r²SCAN shifted to the HSE06 gap+SOC gives BrCl4GaPb [C2/m] a refractive index at 589 nm (along b) of 1.85, a refractive index at 589 nm (at 27° from a) of 1.91 and a refractive index at 589 nm (at 50° from c) of 1.95.